First-principles data

Task: estimate the DFT (r2SCAN) result for h-ScN (space group P6_3/mmc).
Answer: calculated minimum direct band gap 1.553 eV
When ScN (rock-salt, Fm-3m) is measured, the smallest direct gap is 2.1 eV.

Task: estimate the DFT (PBE) result for LiBiTe2 (space group R-3m).
Answer: lowest zone-centre optic mode frequency (negative when imaginary) 48.14 cm-1

Task: estimate the DFT (PBE) result for a sheet of ScBCO (remark: doubtful).
Answer: E_vac − E_VBM 4.80 eV

Task: estimate the PET-MAD-S 1.6 (machine-learned potential) result for YGaAs2 (space group P3m1) (at 4 GPa).
Answer: volume per atom 26.5 A^3/atom